{"formula": "Br6CdV2", "case": "two-dimensional structure", "xc": "HSE06", "electron affinity [eV]": 3.03}
{"formula": "MnFe3", "sg": "P63/mmc", "xc": "SevenNet-0 (machine-learned potential)", "softest optical mode frequency at q = 0 (negative if unstable) [cm^-1]": 110.8}
{"formula": "(010)-oriented ordered La2Br2.5Cl0.5 surface", "sg": "C2/m, No. 12", "case": "film thickness 6.0 Å", "xc": "r2SCAN", "WF [eV]": 2.73}
{"formula": "Al12W", "sg": "Im-3, No. 204", "case": "La-for-W substitution, 1-in-4 replacement", "xc": "r2SCAN", "average DOS within approximately ±0.4 eV of the Fermi level [states/eV per atom]": 0.389}